Calculated properties

| formula | case | functional | remark | dopant segregation energy referenced to the central layers of the film (negative values favour segregation) [eV per Al] |
|---|---|---|---|---|
| free-standing ($\bar{1}$11) slab of monoclinic (P21/c) HfO$_{2}$ with 6 cation layers | 2×1 cell, bare, doped with 2 Al for Hf and 1 O vacancy per 87 Å² cell, dopants in the outermost cation layer | one-shot HSE06 on r²SCAN+rVV10 orbitals and geometries | the same calculation in r2SCAN+rVV10 missed its lab check | -0.829 |